[transition-state theory with Eckart tunneling on ωB97M-V//ωB97X-D3(BJ)] the gas-phase protolysis GeH2(NH2)2 + NH3 → GeH(NH2)3 + H2 (remark: this method missed its lab check on rates): log10 of the reaction probability per collision (100 °C, high-pressure limit) = -27.1, log10 of the reaction probability per collision (200 °C, high-pressure limit) = -22.5, log10 of the reaction probability per collision (300 °C, high-pressure limit) = -19.5, log10 of the reaction probability per collision (400 °C, high-pressure limit) = -17.3
[r2SCAN on PBEsol geometries] Zr4Al3 (P6/mmm), randomly placed Zr vacancies, 6.2 per 100 lattice sites, or 11% of the Zr sites, begun with parallel moments (remark: many defects may have changed form on relaxing; this functional tends to overestimate metals' moments; relaxed without spin): density of states at the Fermi level = 0.58 states/(eV atom)